Simulation summary

Task: estimate the HSE06 hybrid DFT result for the H-Ca pair (H_i–Ca_Al) in AlN (aluminium nitride) (charge -1, spin 1/2, about Cs symmetry, nucleus: Ca with 4 N at 2.19 to 2.24 Å and 1 H at 2.27 Å, part of the defect, 2.27 Å from the atom with the most spin) (remark: this charge is never the stable one; the isotropic part lacks core polarization).
Answer: isotropic ⁴³Ca hyperfine coupling a 3.14 MHz and axial ⁴³Ca hyperfine coupling b (A∥ = a + 2b) 0.04 MHz

Task: estimate the DD-PBE0 on HSE06 geometries result for Ca on Zr's site next to Ti on Zr's site in monoclinic ZrO2 (P21/c) (charge -1, spin 1/2, about C1 symmetry, nucleus: Ca with 7 O at 2.20 to 2.56 Å, part of the defect, 4.54 Å from the atom with the most spin) (remark: this charge is never the stable one; the isotropic part lacks core polarization).
Answer: isotropic ⁴³Ca hyperfine coupling a -3.30 MHz and axial ⁴³Ca hyperfine coupling b (A∥ = a + 2b) -0.77 MHz

Q: What does DD-PBE0 on HSE06 geometries give for Ca on Ga's site next to Si on Ga's site in wurtzite GaN (P63mc) (charge +1, spin 1/2, about C1 symmetry, nucleus: Ca with 4 N at 2.20 to 2.26 Å, part of the defect, 2.26 Å from the atom with the most spin) (remark: the isotropic part lacks core polarization)?
A: The isotropic ⁴³Ca hyperfine coupling a is -10.6 MHz and the axial ⁴³Ca hyperfine coupling b (A∥ = a + 2b) is -6.72 MHz.

Q: What does HSE06 hybrid DFT give for the Ge-Ca pair (GeAl–CaAl) in alpha-aluminum(III) oxide (charge +1, spin 1/2, about C1 symmetry, nucleus: Ca with 6 O at 2.06 to 2.37 Å, part of the defect, 4.08 Å from the atom with the most spin) (remark: the isotropic part lacks core polarization)?
A: The isotropic ⁴³Ca hyperfine coupling a is -12.2 MHz and the axial ⁴³Ca hyperfine coupling b (A∥ = a + 2b) is -3.52 MHz.